monoclinic ZnGaInO$_{4}$ (#10), V$_{Zn}$-V$_{Zn}$ associate, Ga and Zn ordered in rows, charge -1, spin 1/2, about C1 symmetry, nucleus: In with 5 O at 2.09 to 2.18 Å, 3.23 Å from the atom with the most spin by PBEsol on HSE06 geometries → ¹¹⁵In nuclear quadrupole coupling constant 261 MHz, local spin population from Voronoi analysis 0.003 electrons
bixbyite In$_{2}$O$_{3}$, N$_{O}$ defect, charge 0, spin 1/2, about C1 symmetry, nucleus: In with 5 O at 2.10 to 2.21 Å and 1 N at 2.48 Å, 2.48 Å from the atom with the most spin by DD-PBE0 on HSE06 geometries → ¹¹⁵In nuclear quadrupole coupling constant -114 MHz, local spin population from Voronoi analysis 0.018 electrons